First-principles data

Y2Os3Si5 in P4/mnc, No. 128 | r2SCAN | density 9.10 g/cm³ | energy above competing phases -32 meV/atom | cohesive energy 6.37 eV/atom | states at Fermi level 0.26 per eV per atom
Ra2Zr6N9 in P-1, (100) surface | r2SCAN | surface energy 0.33 J/m2
Cs2Ru8Ir4Al7Ge3Si2 in P4mm, No. 99 | r2SCAN+rVV10 | net moment 0.00 μB/atom
Ti3Al7 in P-4m2, No. 115 | r2SCAN | density 3.53 g/cm³ | energy above competing phases 6 meV/atom | cohesive energy 4.37 eV/atom | states at Fermi level 0.32 per eV per atom
ordered Ga0.5Al1.5Te3 in P2_1, No. 4 | r2SCAN | electronic permittivity by r2SCAN 6.69
CdInAsTe in Pmn2_1, No. 31 | HSE06 | calculated least direct gap 0.75 eV | calculated band gap with spin-orbit coupling 0.54 eV
Rb4Tl2PbHg8CdS16 in F222, No. 22, interstitial silver | r2SCAN+rVV10 | binding energy of one added Ag atom -0.32 eV | volume that one added Ag atom takes up 26.0 Å³ | change of the cell's net moment with one Ag atom added 1 μB
ordered Cu2Te2.5S0.5 in Pmmn, No. 59 | RPBE (remark: on (100)) | potential of zero charge in RPBE 0.19 V | double layer's capacitance in RPBE 17.0 μF/cm²
TlTaF8 in Cmmm, No. 65 | HSE06 | calculated band gap 5.86 eV
Ta2Ru2SnTe in I-42d, No. 122 | r2SCAN | shear modulus 74 GPa | Young's modulus 196 GPa
Ba3Si6O12N2 in P-3 | r2SCAN0 | volume 13.7 Å³/atom
orthorhombic NiGe in Pnma, (011) surface, sites: 2 | the study of adsorption in the RPA (on RPBE's orbitals and structures) | energy of CO on one atom less that at its best other site, in the RPA -0.34 eV